Calculated properties

isolated neutral Ni–Pt atom pair, lowest-lying electronic state obtained by scalar-relativistic r2SCAN => energy of the next electron configuration found above the lowest (2 Å apart) 0.05 eV
isolated neutral He–Be atom pair, lowest-lying electronic state obtained by scalar-relativistic r2SCAN => energy of the next electron configuration found above the lowest (1.5 Å apart) 0.93 eV
an isolated pair of neutral Cd and Tl atoms, lowest electronic state found by scalar-relativistic r2SCAN => energy of the next electron configuration found above the lowest (1.6 Å apart) 0.18 eV, energy of the next electron configuration found above the lowest (1.8 Å apart) 0.78 eV, energy of the next electron configuration found above the lowest (2.4 Å apart) 0.91 eV, energy of the next electron configuration found above the lowest (2.6 Å apart) 0.65 eV, energy of the next electron configuration found above the lowest (2.8 Å apart) 0.44 eV
isolated neutral Pd–La atom pair, lowest-lying electronic state obtained by scalar-relativistic r2SCAN => energy of the next electron configuration found above the lowest (0.35 Å apart) 0.98 eV, energy of the next electron configuration found above the lowest (0.45 Å apart) 0.26 eV, energy of the next electron configuration found above the lowest (0.6 Å apart) 0.62 eV, energy of the next electron configuration found above the lowest (0.7 Å apart) 0.02 eV, energy of the next electron configuration found above the lowest (0.8 Å apart) 0.04 eV, energy of the next electron configuration found above the lowest (0.9 Å apart) 0.08 eV
an isolated pair of neutral Cs atoms, lowest electronic state found by scalar-relativistic r2SCAN => energy of the next electron configuration found above the lowest (0.35 Å apart) 0.03 eV, energy of the next electron configuration found above the lowest (0.5 Å apart) 0.93 eV, energy of the next electron configuration found above the lowest (0.6 Å apart) 0.15 eV, energy of the next electron configuration found above the lowest (0.8 Å apart) 0.79 eV, energy of the next electron configuration found above the lowest (0.9 Å apart) 0.35 eV, energy of the next electron configuration found above the lowest (1 Å apart) 0.68 eV
an isolated pair of neutral B and Zn atoms, lowest electronic state found by scalar-relativistic r2SCAN => energy of the next electron configuration found above the lowest (0.5 Å apart) 0.33 eV, energy of the next electron configuration found above the lowest (1.3 Å apart) 0.85 eV, energy of the next electron configuration found above the lowest (1.4 Å apart) 0.60 eV, energy of the next electron configuration found above the lowest (1.5 Å apart) 0.34 eV, energy of the next electron configuration found above the lowest (1.6 Å apart) 0.09 eV, energy of the next electron configuration found above the lowest (1.8 Å apart) 0.41 eV
isolated neutral Y–Cs atom pair, lowest-lying electronic state obtained by scalar-relativistic r2SCAN => energy of the next electron configuration found above the lowest (3.25 Å apart) 0.38 eV
isolated neutral Ir–Bi atom pair, lowest-lying electronic state obtained by scalar-relativistic r2SCAN => energy of the next electron configuration found above the lowest (2.4 Å apart) 0.04 eV
an isolated pair of neutral He and Co atoms, lowest electronic state found by scalar-relativistic r2SCAN => energy of the next electron configuration found above the lowest (2 Å apart) 0.01 eV, energy of the next electron configuration found above the lowest (2.2 Å apart) 0.03 eV, energy of the next electron configuration found above the lowest (2.4 Å apart) 0.04 eV, energy of the next electron configuration found above the lowest (2.6 Å apart) 0.05 eV, energy of the next electron configuration found above the lowest (2.8 Å apart) 0.05 eV
isolated neutral Co–Te atom pair, lowest-lying electronic state obtained by scalar-relativistic r2SCAN => energy of the next electron configuration found above the lowest (1.5 Å apart) 0.48 eV, energy of the next electron configuration found above the lowest (1.6 Å apart) 0.76 eV, energy of the next electron configuration found above the lowest (2 Å apart) 0.74 eV, energy of the next electron configuration found above the lowest (2.2 Å apart) 0.46 eV
an isolated pair of neutral As and Ta atoms, lowest electronic state found by scalar-relativistic r2SCAN => energy of the next electron configuration found above the lowest (1.5 Å apart) 0.13 eV, energy of the next electron configuration found above the lowest (1.6 Å apart) 0.01 eV, energy of the next electron configuration found above the lowest (1.8 Å apart) 0.05 eV, energy of the next electron configuration found above the lowest (2 Å apart) 0.01 eV, energy of the next electron configuration found above the lowest (2.2 Å apart) 0.05 eV
isolated neutral Cl–As atom pair, lowest-lying electronic state obtained by scalar-relativistic r2SCAN => energy of the next electron configuration found above the lowest (0.3 Å apart) 0.45 eV, energy of the next electron configuration found above the lowest (0.35 Å apart) 0.44 eV, energy of the next electron configuration found above the lowest (0.4 Å apart) 0.03 eV, energy of the next electron configuration found above the lowest (0.45 Å apart) 0.55 eV, energy of the next electron configuration found above the lowest (0.5 Å apart) 0.65 eV, energy of the next electron configuration found above the lowest (0.6 Å apart) 0.74 eV